Compound & System & Theory & Remark & Result \\
\hline
α-cristobalite SiO2(101) with 4.9 F per nm² & etch step (*O)3SiF + HF(g) → (*O)2SiF2 + *OH (HF breaking the Si-O back bond), 1.63 nm² cell & transition-state theory on HSE06-D3(BJ)//r2SCAN+rVV10 & r2SCAN+rVV10 missed its lab check on barriers & log₁₀ of the barrier-crossing rate (s⁻¹ per free site) from the gas phase at 25 °C and 1 Torr -14.9; log₁₀ of the barrier-crossing rate (s⁻¹ per free site) from the gas phase at 250 °C and 1 Torr -7.5; log₁₀ of the barrier-crossing rate (s⁻¹ per free site) from the gas phase at 600 °C and 1 Torr -3.4; decadic logarithm of the barrier-crossing rate constant in s⁻¹ from the adsorbed state at 25 °C -7.5 \\
hydrogen-terminated silicon (111) with one Si-H bond per top-layer atom & etch step (*Si)3Si(NH2) + HCl(g) → (*Si)2SiCl(NH2) + *SiH (HCl breaking the Si-Si back bond), simulation cell of 1.15 nm² & transition-state theory on HSE06-D3(BJ)//r2SCAN+rVV10 with a CCSD(T) cluster correction & r2SCAN+rVV10 missed its lab check on barriers; a lower path may exist & log₁₀ of the barrier-crossing rate (s⁻¹ per free site) from the gas phase at 25 °C and 1 Torr -24.5; log₁₀ of the barrier-crossing rate (s⁻¹ per free site) from the gas phase at 250 °C and 1 Torr -12.9; log₁₀ of the barrier-crossing rate (s⁻¹ per free site) from the gas phase at 600 °C and 1 Torr -6.7; decadic logarithm of the barrier-crossing rate constant in s⁻¹ from the adsorbed state at 25 °C -17.6; decadic logarithm of the barrier-crossing rate constant in s⁻¹ from the adsorbed state at 250 °C -4.7 \\